Computed values

At the r2SCAN level, GdOs2 in P63/mmc, No. 194 shows an interband ε2 (0.5 eV) of 68, an interband ε2 (0.75 eV) of 58, an interband ε2 (1 eV) of 42, an interband ε2 (1.25 eV) of 41, an interband ε2 (1.5 eV) of 39 and an interband ε2 (2 eV) of 33.
According to r2SCAN+rVV10, La5Y3P8 in R-3m, No. 166 has a resistivity times mean free path along worst axis of 400 ×10⁻¹⁶ Ω m².
As measured, SiC (phase not stated) has an electron mass of 0.6 m_e (mean value). According to r2SCAN, 8H-SiC in P63mc has a mean electron effective mass of 0.40 electron masses.
According to r2SCAN, Fe2Co2Ni3 in C2/m has a nearest neighbours (Fe–Ni) of 2.41 Å and a nearest neighbours (Co–Co) of 2.43 Å.
According to r2SCAN, Sr2Ag3ZnGa4 in P-4m2 has a shear modulus of 24.3 GPa, a Young's modulus of 64.5 GPa, a Poisson ratio of 0.33, a density of 6.52 g/cm³, a hydrostatic bulk modulus of 61.2 GPa and a universal anisotropy index of 0.41.
At the r2SCAN level, Tl2CeNpO6 in Fm-3m shows a distance to the next valence band of its spin of 0.00 eV.
According to r2SCAN, K4PaTa3O12 in Im-3m, No. 229 has a field gradient Vzz (K) of 1.38 ×10²¹ V/m², a field gradient's asymmetry (K) of 0.00, a quadrupole coupling size (K) of 2.01 MHz, a highest NQR line (K) of 1.00 MHz, a field gradient Vzz (Pa) of 0.00 ×10²¹ V/m² and a field gradient Vzz (Ta) of -26.3 ×10²¹ V/m².
At the HSE06 level, wolframite-type indium vanadate in P2/c, No. 13 shows a calculated band gap of 3.04 eV.
According to r2SCAN, Sr6InRu2O12 in C2/m, No. 12 has a states at the Fermi level of 0.22 per eV per atom.
According to HSE06, In2Sn3Br8 in C2/m, No. 12 has a calculated least direct gap of 2.17 eV, a calculated band gap with spin-orbit coupling of 2.12 eV and a calculated least direct gap with spin-orbit coupling of 2.12 eV.
According to r2SCAN+rVV10, C38H18O12S2 in P-1, No. 2 has a mean electron effective mass of 3.90 electron masses.
At the r2SCAN+U level, Na2VF5 in C2/c, No. 15 shows a Neel temperature of 0.70 K, a mean field temperature of 2.5 K and a Curie Weiss temperature of -2.1 K.
According to r2SCAN, LaRh3BP in Cmcm has an absorption of a small sphere in water (400 to 700 nm) of 13 μm²/μm³ and an absorption of a small sphere in water (700 to 1350 nm) of 4.9 μm²/μm³.
At the r2SCAN level, KRu(PO4)2 in P-1 shows a hole mass (at 6° from the normal to the bc plane) of 1.2 m_e and a hole mass (at 5° from b) of 3.0 m_e.
According to r2SCAN, Y2Bi2O7 in P21, No. 4 has an elastic constant (C11) of 162 GPa, an elastic constant (C12) of 68.7 GPa, an elastic constant (C13) of 76.3 GPa, an elastic constant (C22) of 184 GPa, an elastic constant (C23) of 80.3 GPa and an elastic constant (C33) of 181 GPa.
According to r2SCAN, SrCaPtGa in Amm2, No. 38 has a bulk modulus of 39 GPa.
At the r2SCAN with spin–orbit coupling level, K2LiInBi2 in Ibam, No. 72 shows a r2SCAN gap with the coupling of 0.00 eV.
At the r2SCAN level, UNi4Al in F-43m, No. 216 shows an electrons per atom (filled shells, U 6d) of 3.6, a band centre from the Fermi level (filled shells, U 6d) of -3.59 eV, an electrons per atom (filled shells, U 5f) of 2.9, a band centre from the Fermi level (filled shells, U 5f) of -1.20 eV, an electrons per atom (filled shells, Ni 3d) of 8.8 and a band centre from the Fermi level (filled shells, Ni 3d) of -2.31 eV.
According to HSE06, BaPdZrS3 in P21/m has a calculated least direct gap of 0.51 eV, a calculated band gap with spin-orbit coupling of 0.41 eV and a calculated least direct gap with spin-orbit coupling of 0.51 eV.
At the r2SCAN level, Rb2Pt3NpO12 in R-3m, No. 166 shows a site moments (Pt) of 0.28 μB.
At the r2SCAN level, Ti3RhGa2 in P4/mmm shows a mean Bader basin volume (Ti) of 11.2 Å³, a mean Bader basin volume (Rh) of 19.4 Å³ and a mean Bader basin volume (Ga) of 19.6 Å³.
At the r2SCAN level, Sr3Ir2Zn4 in C2/m shows an elastic constant (C46) of -3.4 GPa.
At the r2SCAN level, V3FeCo4 in Amm2 shows a net magnetic moment of 0.45 μB per atom.
According to r2SCAN, CaAl2Si2O8 in P21 has an elastic constant (C44) of 52.6 GPa, an elastic constant (C55) of 40.1 GPa, an elastic constant (C66) of 52.6 GPa, an elastic constant (C15) of -0.9 GPa, an elastic constant (C25) of 0.8 GPa and an elastic constant (C35) of 4.6 GPa.